First-principles data

wurtzite AlN alloyed with Ca and Ti at 8.33% and 8.33% of the cation sites, respectively, (0001) film at +3% biaxial strain, one quasi-random Al40Ca4Ti4N48 cell, single domain by r²SCAN+rVV10 (remark: not checked against measurements) -> elastic tensor component C11 298 GPa, elastic tensor component C12 108 GPa, elastic tensor component C13 112 GPa, elastic tensor component C33 220 GPa, elastic tensor component C44 116 GPa
wurtzite ZnO (P63mc), Ga on Zn's site next to N on O's site, charge 0 by DFT (r2SCAN) (remark: such values missed their lab check, which had only other elements) -> initial-state Zn 2p core-level shift (CLS) in binding energy vs. pristine bulk, mean over 3 atoms 2.4 Å from the defect centre -0.15 eV, initial-state shift in Zn 2p core-electron binding energy (ΔCEBE) from its perfect-crystal value, for a single atom 3.0 Å from the defect center 0.11 eV, initial-state Zn 2p core-level shift (CLS) in binding energy vs. pristine bulk, mean over 4 atoms 3.4 Å from the defect centre 0.16 eV, initial-state Zn 2p core-level shift (CLS) in binding energy vs. pristine bulk, mean over 2 atoms 3.8 Å from the defect centre 0.15 eV, initial-state shift in Zn 2p core-electron binding energy (ΔCEBE) from its perfect-crystal value, for a single atom 4.1 Å from the defect center 0.15 eV
Al7 In1 N8 (No. 8), K on the In site, an ordered alloy by r²SCAN with HSE06 band edges + a polaron self-interaction correction (remark: the host's gap may be too narrow) -> double acceptor level (-2/-1) above Ev 2.67 eV, double acceptor level (-2/-1) below Ec 1.86 eV
freestanding HfO2 membrane with (101) faces and 8 cation layers, derived from the polar oIII polymorph (Pca2_1), polar axis c, with 2 × (F⁻ added on the positive face and O replaced by F on the negative face) per 36 Å² cell by r²SCAN on r²SCAN+rVV10 geometries (remark: not checked against measurements; includes the effect of the field from its faces' net charge; it may have no barrier to the lower form; only metastable) -> surface excess energy per unit area, averaged over the top and bottom surfaces and referenced to the crystal and free HF and H2O at 0 K 0.851 J/m², E − E_ref (ref.: bulk monoclinic P21/c with isolated HF and H2O at 0 K) 303.2 meV per cation, reaction energy per pair of surface charges added to the bare film, consuming HF and releasing H2O (negative = favorable) -2.834 eV
an O vacancy with added 2 Cl near the interface of amorphous SiO2 on amorphous InGaZnO4, 0.8 Å into the amorphous InGaZnO4 from interface 1 by TASK (remark: one site in one model; shallow levels aren't counted; includes a wider rearrangement of the stack) -> lowest-formation-energy charge state with the Fermi level at the valence band edge of amorphous InGaZnO4 1 e, stable defect charge for the Fermi level at the bottom of the conduction band of amorphous InGaZnO4 0.00 e
monoclinic polymorph of Hf0.5Zr0.5O2 (space group P21/c), clamped to the polar phase's (001) plane at -2% biaxial strain, in its own lowest orientation, one quasi-random Hf16Zr16O64 cell by r²SCAN+rVV10 -> Z*(Hf), mean 5.19 e, Z*(Zr), mean 5.27 e, Z*(O), mean -2.62 e
the gas-phase protolysis AlF3 + HCOOH → Al(HCOO)F2 + HF by transition-state theory with Eckart tunneling on r²SCAN-D4//ωB97X-D3(BJ) (remark: the same calculation in ωB97M-V missed its lab check on rates; overstated, as the saddle lies below the reactants; the pair may be trapped as a complex) -> decadic logarithm of the reaction rate constant in cm³ per molecule per second at 100 °C in the high-pressure limit -9.4, decadic logarithm of the reaction rate constant in cm³ per molecule per second at 200 °C in the high-pressure limit -9.4, decadic logarithm of the reaction rate constant in cm³ per molecule per second at 300 °C in the high-pressure limit -9.7, decadic logarithm of the reaction rate constant in cm³ per molecule per second at 400 °C in the high-pressure limit -10.1
clean Mo(110), reaction [C4H9S]* + Mo(NMe2)4 → NMe2* + [C4H9S]Mo(NMe2)3 (Mo(NMe2)4 = tetrakis(dimethylamido)molybdenum) at a full inhibitor layer of butanethiol (bound by BuSH → C4H9S* + ½ H2; 5.9 per nm²), less one molecule per cell,, 1.54 nm² cell, gas at 10 Pa by transition-state theory on rev-vdW-DF2//r²SCAN+rVV10 (remark: not checked against measurements; from a constrained structure, not a true saddle; its electronic state is in doubt; the final products' energy is unknown; with estimated vibrations) -> log10(net TOF / s⁻¹) at 150 °C, without competing reactions -80.5, log10(net TOF / s⁻¹) at 250 °C, without competing reactions -66.2, log10(net TOF / s⁻¹) at 350 °C, without competing reactions -56.4
AlBrCl2* → AlCl2* + Br* on Al/Sc-terminated Al3Sc(111) by harmonic transition-state theory on rev-vdW-DF2 (remark: this method missed its lab check on barriers) -> log10 of the forward rate constant in s⁻¹ at 200 °C 11.7, log10 of the forward rate constant in s⁻¹ at 300 °C 11.8, log10 of the forward rate constant in s⁻¹ at 400 °C 12.0, log10 of the reverse reaction rate per site in s⁻¹ at unit coverages and 300 °C 9.9, log10 of the reactive uptake coefficient per gas-surface collision at T = 300 °C 0.0
gas-phase ion-pair formation e⁻ + WOF4(NHMe2) → WOF4⁻ + HNMe2⁺ + e⁻ by PBE0-D3(BJ)//ωB97X-D3(BJ) (remark: not checked against measurements) -> 0 K thermochemical threshold energy 6.91 eV
wurtzite Al0.67Sc0.33N alloyed with La at 2.08% of the cation sites, stress-free, one quasi-random Al31Sc16LaN48 cell, lowest unconstrained path found for polarization reversal in 48 formula units by r²SCAN+rVV10 -> saddle-point volume per cation site 23.81 Å³, c/a (TS) 1.547, computed band gap (at the transition state) 3.3 eV
oxygen vacancy (V_O) in amorphous indium zinc oxide with In:Zn = 1:1, 162-atom sample no. 2, Fermi level at the conduction band minimum, against ½O2 by hybrid DFT (HSE06) (remark: a learned potential made the glass; not checked against measurements) -> E_form (q = +2, most stable site) 1.52 eV, E_form (q = 0, most stable site) 2.00 eV
P impurity at the Σ9 (114)[1-10] symmetric tilt grain boundary in face-centered cubic Rh, one solute atom per 1.23 nm² by DFT (r2SCAN) (remark: this method missed its lab check) -> segregation energy at the most stable site, relative to a substitutional site in bulk Rh (negative = favorable segregation) -0.96 eV
neutral hydrolysis of the Si-N bond in the silicon oxynitride cluster model Si(OSiH3)3-NHSiH3 in water, 3 further explicit waters, in pure water, associative path by B3LYP-D4/C-PCM (remark: this method missed its lab check; ωB97M-V's Si-N barriers are far below those from measured etch rates) -> Gibbs free energy rise ΔG (25 °C, between the two barrier-defining points of ωB97M-V) 89.9 kJ/mol
reaction Ti(N(CH3)2)2Cl* → Ti(N(CH3)2)2* + Cl* on Al-terminated Al3Ti(110) by r²SCAN+rVV10//rev-vdW-DF2 (remark: the same calculation in rev-vdW-DF2 missed its lab check; may include the slab's own magnetism) -> energy barrier for the surface reaction from the adsorbed initial state 0.38 eV
gas-phase reaction Si(tBu)F3 → SiHF3 + Me2C=CH2 by ωB97M-V//PBE0-D3(BJ) (remark: not checked against measurements) -> one-step activation enthalpy at 298 K 342.8 kJ/mol, one-step free-energy barrier, ΔG‡, at T = 298 K and p = 1 bar 342 kJ/mol, one-step free-energy barrier, ΔG‡, at T = 500 K and p = 1 bar 342 kJ/mol, one-step free-energy barrier, ΔG‡, at T = 700 K and p = 1 bar 342 kJ/mol
Y-substituted Pbca ZrO2 (antipolar orthorhombic), Y/(all cations) = 6.25%, compensating O vacancy site fraction = 1.56%, clamped to the polar phase's (111) plane at 0% biaxial strain, in its own lowest orientation, one quasi-random Zr30Y2O63 cell by r²SCAN+rVV10 (remark: not checked against measurements) -> energy referenced to the polar Pca21 film -8.7 meV per formula unit
the reaction Mo(NH)I3* + H* → Mo(NH)I2* + HI* on Mo/N-terminated β-Mo2N(001) by RPBE//rev-vdW-DF2 (remark: the program warned about an electronic state; close to its periodic image, so may depend on the cell's size; only an estimate, as no saddle converged) -> barrier height from the separately adsorbed reactants 2.42 eV
the aqueous equilibrium [TiO(SO4)(H2O)4] + HSO4⁻ + H⁺ ⇌ [Ti(SO4)2(H2O)4] + H2O, ligand, in any protonation state: sulfate by r²SCAN-D4/SMD//B3LYP-D4 with no outer waters and a literature proton hydration energy (remark: not checked against measurements, and ωB97M-V/SMD's mean absolute error on binding constants is 8.1 log units) -> log K at 25 °C -2.8
Ge(111):Br, reaction H2(g) + Br* → H* + HBr(g) (exchange with a surface group; the two bonds swap partners) at a surface Ge atom, 1.25 nm² cell by r²SCAN+rVV10 (remark: not checked against measurements) -> energy of the separated products relative to the separated reactants 0.69 eV, pre-desorption reaction energy, from separated reactants to adsorbed products 0.46 eV, energy needed to release the adsorbed product into the gas phase 0.24 eV
the reaction Ru(CH2CHCH2)(CH2CCH2)(cod)* → Ru(CH2CHCH2)(cod)* + CH2CCH2* on Ru(0001), cod: 1,5-cyclooctadiene by RPBE//rev-vdW-DF2 (remark: this method puts whole depositions too far uphill; a bond is so stretched that an adsorbate may be little more than its pieces) -> ΔE of reaction with adsorbates at infinite separation -0.69 eV
beta-Si3N4, P on the Si site neighboring a N-site vacancy, charge -1, spin 1/2, on the N site with 3 Si at a mean 1.74 Å, about C1 symmetry, nucleus: Si with 3 N at 1.78 to 1.83 Å, 2.82 Å from the atom with the most spin by hybrid DFT (HSE06) (remark: this charge is never the stable one) -> N↑ − N↓ in the atom's Voronoi cell 0.198 electrons, net s-electron spin within the atom's projector augmented-wave sphere 0.043 electrons, local p-channel spin population (PAW-sphere projection) 0.053 electrons, d contribution to the site's PAW-sphere spin magnetisation 0.007 electrons
Ga1 In1 O4 Zn1 (No. 10), Al on the Ga site neighboring Mg on the Zn site, Ga and Zn ordered in rows, charge 0, atom: O with 1 Al at 1.80 Å, 1 Mg at 1.97 Å, 1 Zn at 1.98 Å and 1 Ga at 2.19 Å, 1.8 Å from the defect by PBEsol ΔSCF on r²SCAN geometries (remark: such values missed their lab check) -> ΔEB(O 1s) relative to the same site in the perfect lattice -0.20 eV, O 1s XPS chemical shift vs. the mean of all oxygen sites in the defect-free crystal -0.10 eV
monoclinic (P21/c) HfO2 with Cd on 6.25% of the cation sites and compensating vacancies on 3.12% of the O sites, stress-free, one quasi-random Hf30Cd2O62 cell by DFT (LDA) -> mean static dielectric constant at fixed strain 17.1, lowest principal low-frequency permittivity at constant strain, electronic plus ionic 14.6, middle eigenvalue of the static dielectric tensor at fixed strain 17.8, largest principal static dielectric constant at fixed strain 18.8
C (Fd-3m), W on C's site, neutral, 2 unpaired electrons by r²SCAN + T-matrix and Boltzmann transport (remark: this method missed its lab check; leaves out scattering by the defect's spin or reorientation; rough, as it's largely extrapolated to long waves) -> 300 K lattice thermal conductivity at a defect density of 1E21 cm-3 77.5 W/m-K
OH⁻-mediated Si–N bond breaking in the Si(OH)3-NH2 cluster model of silicon nitride in water, 3 further explicit waters, etchant at 1 mol/L, associative path by PBE0-D3(BJ)/SMD//B3LYP-D4 (remark: this method missed its lab check; the change with temperature is unreliable; ωB97M-V's Si-N barriers are far below those from measured etch rates) -> log10(k_Eyring/s⁻¹) per bond at 80 °C with 1 mol/L etchant 4.6
isolated N⁰–Mo⁰ atom pair, lowest electronic state found, spin-unrestricted by scalar-relativistic r²SCAN -> number of spin-up minus spin-down electrons with the atoms 0.15 Å apart 1, number of spin-up minus spin-down electrons with the atoms 0.2 Å apart 1, number of spin-up minus spin-down electrons with the atoms 0.25 Å apart 1, number of spin-up minus spin-down electrons with the atoms 0.3 Å apart 1, number of spin-up minus spin-down electrons with the atoms 0.35 Å apart 1, number of spin-up minus spin-down electrons with the atoms 0.4 Å apart 1
cleavage of hydrogen from surface-bound CH2CH, with C2H2 and H both staying adsorbed, on RuAl(100) terminated by aluminum by harmonic transition-state theory on rev-vdW-DF2 (remark: this method missed its lab check on barriers) -> log10 of the forward rate constant in s⁻¹ at 200 °C 1.7, log10 of the forward rate constant in s⁻¹ at 300 °C 3.5, log10 of the forward rate constant in s⁻¹ at 400 °C 4.7, log10 of the reverse reaction rate per site in s⁻¹ at unit coverages and 300 °C 6.7
the reaction 12 TiAl(s) + AlH(CH3)2(g) → 13/2 TiAl2(s) + 7/2 TiH2(s) + 2 TiC(s) by RPBE//rev-vdW-DF2 (remark: this method missed its lab check, putting depositions too far uphill) -> reaction energy from total electronic energies -5.28 eV, free energy of reaction, ΔGr, at 200 °C and a partial pressure of 1 bar for each gas -3.90 eV, free energy of reaction, ΔGr, at 300 °C and a partial pressure of 1 bar for each gas -3.55 eV, free energy of reaction, ΔGr, at 400 °C and a partial pressure of 1 bar for each gas -3.21 eV
reactant complex of the gas-phase reaction CH3C(O)OH + Si(OCH3)(OSiH3)3 → CH3OH + Si(OSiH3)3(OC(O)(CH3)), singlet; second reactant: a molecular model of a methoxy group; surface modeled: silica by PBE0-D3(BJ)//ωB97X-D3(BJ) (remark: not checked against measurements) -> enthalpy minus the summed enthalpies of the isolated reactants, all at 298 K -44.0 kJ/mol
isolated Se⁰–Rb⁰ atom pair, lowest electronic state found by scalar-relativistic r²SCAN -> energy of the second-lowest electron configuration found relative to the lowest at r = 0.4 Å 0.06 eV, energy of the second-lowest electron configuration found relative to the lowest at r = 0.6 Å 0.63 eV, energy of the second-lowest electron configuration found relative to the lowest at r = 0.7 Å 0.68 eV, energy of the second-lowest electron configuration found relative to the lowest at r = 1 Å 0.47 eV, energy of the second-lowest electron configuration found relative to the lowest at r = 1.1 Å 0.14 eV, energy of the second-lowest electron configuration found relative to the lowest at r = 1.2 Å 0.65 eV
H-passivated InN(0001), except at the reaction site, reaction H2(g) + CH3* → H* + CH4(g) (exchange with a surface group; the molecule's H atom bonds to the surface group's C atom, and the rest of the molecule stays on the surface) at a surface In atom, H on three top atoms in four, a neighbouring In bears H, 1.30 nm² cell by r²SCAN+rVV10 -> transition-state interatomic distance of the H–C bond made in the reaction 1.50 Å, TS bond length of the H–H bond that is cleaved 0.97 Å, d(In–C) at the TS (bond cleaved) 2.34 Å, lower bound on the imaginary vibrational wavenumber of the transition state 966 cm⁻¹